Simulation summary

## the reaction HfCl4* + H* → HfCl3* + HCl* on Si-terminated HfSi(210) (axes b < c < a)
rev-vdW-DF2 results
remark: a reactant or product has no intact minimum
length of the breaking Hf-Cl bond in the transition state: 4.29 Å
chlorine-hydrogen distance in the activated complex (bond being formed): 1.40 Å
TS imaginary mode frequency with a frozen slab (absolute value): 130 cm^-1
net QTAIM charge on the adsorbate in the transition state: -0.23 e
zero-point energy correction to the forward activation energy: -0.05 eV